r2SCAN+rVV10 on r2SCAN geometries run on Cu [Fm-3m], cleavage through a sheet of In on Cu sites in the (111) plane, 9.04 In per nm² or 1 per 2 primitive cells of the plane, neutral cell, cut between atomic planes 2.06 Å apart (remark: not checked against measurements) finished: relaxed cleavage energy (sum over both faces) = 1.935 J/m2
PBEsol on rescaled r2SCAN geometries run on Ru [P63/mmc], cleavage through a sheet of Sn on Ru sites in the (0001) plane, 3.95 Sn per nm² or 1 per 4 primitive cells of the plane, neutral cell, cut between atomic planes 2.13 Å apart (remark: not checked against measurements; may be of another magnetic state) finished: relaxed cleavage energy (sum over both faces) = 4.63 J/m2